First-principles data

## SrCd₂As₂ [P3̄m1, #164]
r2SCAN+rVV10 results
enthalpy of formation: -0.78 eV per atom